Calculations on ZrMo6S8 (R-3) with r²SCAN yield a me* in the ab plane of 2.5 m_0 and an electron effective mass along the c axis of 0.61 m_0.

With r²SCAN, we obtain for Bi1 C1 Y3 (Cmcm) an atomic volume of 24.3 Å³/atom.

With r²SCAN, we obtain for Pa1 S3 Sc1 (Cmcm) an average Bader volume per Sc atom of 10.2 Å3, an average Bader volume per Pa atom of 20.1 Å3 and an average Bader volume per S atom of 24.8 Å3.

With r²SCAN, we obtain for Ac1 C2 Na1 O6 (Pmc2_1) a per-atom electron population of the occupied O(2p) states of 4.7 and a barycentre of the filled part of the O 2p band referenced to the valence band edge Ev of -3.01 eV.